DFT results

r2SCAN+U+rVV10 run on Cl4CsMnTl (No. 129) finished: compression modulus = 27 GPa
DFT (r2SCAN) run on ordered Mg0.8Cd0.2Te (No. 160) finished: compression modulus = 38 GPa
DFT (r2SCAN) run on N3OTi3 (No. 217) finished: compression modulus = 176 GPa
DFT (r2SCAN) run on Cu2PdSc2 (No. 139) finished: compression modulus = 116 GPa